Computed values

r2SCAN+rVV10 run on PtNi3O6 (R3), +2% biaxial strain in the (0001) plane finished: net moment = 0.0 μB/atom
HSE06 run on trigonal Hg1 Mg3 S8 Zn4 (P3m1) finished: mean electron mass = 0.27 m_e
PET-OMat-S (machine-learned potential) run on BaCa3Al8 (P3m1) finished: shear modulus (Hill average) = 36.68 GPa, Young's modulus (Hill average) = 88.07 GPa, elastic constant C11 = 103.5 GPa, elastic constant C12 = 19.15 GPa, elastic constant C13 = 26.26 GPa, elastic constant C33 = 91.02 GPa
r2SCAN run on orthorhombic Au1 Ir3 (Cmmm), lattice parameters set to Pt3Au values finished: mean distance to the nearest neighbour = 2.791 Å, mean distance from the Ir site to its 12 nearest neighbours = 2.816 Å